r2SCAN predicts that a Zn atom (neighbours O at 1.97, 1.97, 1.99 and 1.99 Å; nearest metal Zn at 2.84 Å; 4.66 Å from the defect) at an O vacancy holding one H (charge 0; as H on metal; the missing O was bonded to 1 In, 1 Ga and 2 Zn; nearest metals Ga at 2.0 Å, Zn at 2.2 Å, In at 2.3 Å, Zn at 2.4 Å and In at 3.5 Å) in amorphous InGaZnO4 (a-InGaZnO4) (remark: not checked against measurements; a learned potential made the glass; it may ionize in a larger cell; the isotropic part lacks core polarization; this form is never the stable one in HSE06) has an A_iso(⁶⁷Zn) of 28.5 MHz, a principal ⁶⁷Zn hyperfine coupling constant of smallest magnitude of 27.8 MHz, an intermediate-magnitude ⁶⁷Zn A-tensor principal component of 27.9 MHz and a largest-magnitude ⁶⁷Zn A-tensor principal component of 29.9 MHz.
HSE06 on r²SCAN geometries gives a Zn atom (neighbours O at 1.90, 2.00, 2.02 and 2.09 Å; nearest metal Zn at 2.80 Å; 4.15 Å from the defect) at an O vacancy holding two H (charge +1; as H2; the missing O was bonded to 2 Ga and 2 Zn; nearest metals Ga at 2.2 Å, Ga at 2.3 Å, Zn at 2.3 Å, Zn at 2.4 Å and Zn at 3.4 Å) in amorphous gallium-zinc oxide (2:1 Ga:Zn) (remark: not checked against measurements; a learned potential made the glass; the isotropic part lacks core polarization; this form is never the stable one in HSE06) an A_iso(⁶⁷Zn) of 8.8 MHz, a principal ⁶⁷Zn hyperfine coupling constant of smallest magnitude of 8.5 MHz, an intermediate-magnitude ⁶⁷Zn A-tensor principal component of 8.6 MHz and a largest-magnitude ⁶⁷Zn A-tensor principal component of 9.4 MHz.